DFT results

Formula  Functional  Remark  Segregation energy, E_seg, with respect to the most stable bulk site in Mo (negative for attraction) [eV]
H diffusion along the Σ17 (530)[001] symmetric tilt grain boundary in bcc Mo  DFT-PBEsol  the same calculation in r2SCAN missed its lab check  -0.85